DFT results

compound, space group, method, result
orthorhombic V2BeBi2O9, "Cmc21, orthorhombic", r2SCAN+rVV10, bulk modulus 60 GPa
monoclinic ordered Ge0.125Si0.875, "P21, monoclinic", "the study of doping limits (r2SCAN+rVV10, against HSE06's band edges)", "p-type dopability limit above the valence band edge -0.74 eV; upper limit of the Fermi level under n-type doping, measured down from the CBM -0.82 eV"